Calculated properties

- a Si dangling bond (backed by three Si) with added OH near the interface of Al2O3 on Si(001), 0.6 Å into the Si from interface 2, the lower (001) face of Si against Al2O3: HSE06 (remark: one site in one model; shallow levels aren't counted; a lower structure may be missing; its depth differs with its charge) single stable charge state over the full range of E<sub>F</sub> in the Si gap 0.00 e
- 4H-silicon carbide in P6<sub>3</sub>mc, Si-site Mg adjacent to F in an interstitial position, at the h site of Si, total magnetic moment 1 μ_B for q = -2 and 0 μ_B for q = -3: HSE06 (remark: one charge is never the lowest (negative U); the pair isn't bound at some charges; such values missed their lab check) FWHM at 0 K of the luminescence from hole capture by a centre of charge -3 0.40 eV
- Al(CH<sub>3</sub>)<sub>2</sub> adsorbate on the Al termination of RuAl(100) with an existing CO adlayer (11.2 CO nm⁻²), slab area 1.07 × 10⁻¹⁴ cm² per cell: rev-vdW-DF2 (remark: this method missed its lab check on clean surfaces; the layer rearranges into a higher form than its reference, and a lower one may exist; an adsorbed state may be short-lived) formation energy referenced to solid Al and gas-phase CH<sub>4</sub> and H<sub>2</sub> 2.17 eV
- oxygen interstitial close to the amorphous Al<sub>2</sub>O<sub>3</sub>/amorphous In<sub>3</sub>GaZn<sub>2</sub>O<sub>8</sub> interface, 2.7 Å into the amorphous In3GaZn2O8 from interface 1, bonded to 1 In + 1 O + 1 Zn at charge +1, bonded to 2 Ga + 1 In at charge -2: TASK (remark: one site in one model; a metastable level in HSE06; the glass itself may hold the carrier; the defect moves or rebonds away from this site; not converged with the cell's size; the same calculation in HSE06 missed its lab check) ε(0/-1) − E<sub>VBM</sub>, a-In<sub>3</sub>GaZn<sub>2</sub>O<sub>8</sub> 0.73 eV
- wurtzite AlN in P63mc, Zn on Al's site next to Zn on Al's site, charge 0, spin 1, about Cs symmetry, nucleus: Zn with 4 N at 1.94 to 2.30 Å, part of the defect, 1.98 Å from the atom with the most spin: HSE06 (remark: sensitive to the k-mesh; the isotropic part lacks core polarization) principal component of A(⁶⁷Zn) with the smallest absolute value -21.3 MHz, ⁶⁷Zn HFC tensor eigenvalue of intermediate magnitude -32.8 MHz, ⁶⁷Zn A-tensor principal value (largest by magnitude) -33.0 MHz
- gas-phase dissociative electron attachment e⁻ + InPhCl2 → InCl2 + Ph⁻: CCSD(T)//ωB97X-D3(BJ) (remark: not checked against measurements) thermochemical threshold E<sub>th</sub>(0 K) 2.07 eV
- amorphous In-Ga-Zn-O (In:Ga:Zn = 1:4:1), In atom (bonded to 5 O; to 6 O without the defect; 3.96 Å from the defect) at an O vacancy (charge +2; the missing O was bonded to 2 Ga and 1 Zn; nearest metals Zn at 2.0 Å, Ga at 2.4 Å, Ga at 3.0 Å, Zn at 3.5 Å and In at 3.6 Å): HSE06 on r2SCAN geometries (remark: such values missed their lab check, which had only other elements; a learned potential made the glass) QCC C_Q for In-115 176 MHz
- amorphous In-Ga oxide (In:Ga = 1:2), Ga atom (bonded to 4 O; 2.70 Å from the defect) at interstitial H (charge +1; as a hydroxyl; nearest metals Ga at 2.5 Å, In at 2.6 Å, Ga at 2.7 Å, Ga at 2.8 Å and In at 3.2 Å): LAK on r2SCAN geometries (remark: such values missed their lab check; a learned potential made the glass) gallium-71 quadrupolar coupling C_Q 12.7 MHz
- amorphous In-Ga-Zn-O (In:Ga:Zn = 2:1:3), Zn atom (bonded to 4 O at 1.91 to 2.07 Å), undefected host, quenched structure no. 3: LAK on r2SCAN geometries (remark: such values missed their lab check; a learned potential made the glass; the sign means little, as η is near 1) ⁶⁷Zn quadrupole coupling C_Q (eQV_zz/h) 19.0 MHz
- V2N in P-31m, dissolved Pd, rich limits set by the pure elements or spontaneous vacancies, ignoring other compounds: PBEsol on r2SCAN geometries (remark: the same calculation in r2SCAN missed its lab check) equilibrium activation energy for diffusion by the V vacancy mechanism, relative to its most stable site (V-rich limit) 5.37 eV, equilibrium activation energy Q for diffusion via V vacancies in the N-rich limit, measured from its lowest-energy site 3.69 eV
- a free-standing (001) film of 6 cation layers cut from tetragonal (P42/nmc) ZrO2, indexed on a 3.6 × 3.6 × 5.2 Å cell, with 1 × (O replaced by 2 F) on each face per 26 Å² cell: r2SCAN+rVV10 (remark: not checked against measurements; the film left that phase as it relaxed, and what it became depends on the search) area-normalized excess energy ΔE/2A (average of both faces, relative to the crystal and free HF and H<sub>2</sub>O at 0 K) -0.064 J m⁻², excess energy over the bulk monoclinic (P21/c) polymorph and free HF and H<sub>2</sub>O molecules at 0 K 43.6 meV per cation
- alpha-quartz silica in P3<sub>2</sub>21, Si-site P adjacent to Si-site Zr, charge 0, spin 1/2, about C1 symmetry, nucleus: O with 1 P at 1.58 Å and 1 Zr at 1.99 Å, 1.58 Å from the atom with the most spin: PBEsol on HSE06 geometries (remark: this charge is never the stable one) ¹⁷O Fermi contact term -12.3 MHz, anisotropic ¹⁷O hyperfine coupling constant b (A∥ = a + 2b) -3.47 MHz, ¹⁷O quadrupole coupling constant -4.93 MHz, Voronoi spin population of the atom 0.022 electrons
- protolysis reaction MoF<sub>5</sub>(g) + HN(CH<sub>3</sub>)<sub>2</sub>(g) → Mo(N(CH<sub>3</sub>)<sub>2</sub>)F<sub>4</sub>(g) + HF(g): ωB97M-V//ωB97X-D3(BJ) (remark: this method missed its lab check on activation energies) activation enthalpy ΔH‡ at 298 K for the doublet pathway from isolated reactants -14.7 kJ/mol
- beta-gallium(III) oxide in C2/m, Ga-site Fe adjacent to Ga-site Ge, charge +1, spin 5/2, on the Ga site with 4 O at a mean 1.84 Å and the Ga site with 6 O at a mean 2.00 Å, about C1 symmetry, nucleus: O with 2 Ga at 1.84 Å and 1 Fe at 1.96 Å, 1.96 Å from the atom with the most spin: r2SCAN on HSE06 geometries (remark: in a test radical the isotropic part was over 25% off the all-electron value) ¹⁷O Fermi contact term -17.9 MHz, anisotropic ¹⁷O hyperfine coupling constant b (A∥ = a + 2b) -1.90 MHz
- initially clean (10-10) surface of GaN after 4.1 N per nm² have each been replaced by 3 Br, periodic surface cell, 0.99 nm² in area: r2SCAN+rVV10 (remark: a rebuilt layer, which a real surface needn't reach) valence-band maximum (VBM) of the upper half-slab on the absolute vacuum scale -6.82 eV, LUMO level of the upper half of the slab relative to vacuum -4.20 eV
- reaction Rh(Me-amd)(CO)2(g) + AlH3(N(CH3)3)(g) → Rh(s) + AlH2(Me-amd)(g) + N(CH3)3(g) + 2 CO(g) + 1/2 H2(g), Me-amd: N,N'-dimethylacetamidinate: rev-vdW-DF2 (remark: this method missed its lab check, putting depositions too far uphill) electronic energy of reaction 0.47 eV, ΔG<sub>rxn</sub> (200 °C, each gas at 1 bar) -1.34 eV, ΔG<sub>rxn</sub> (300 °C, each gas at 1 bar) -1.68 eV, ΔG<sub>rxn</sub> (400 °C, each gas at 1 bar) -2.02 eV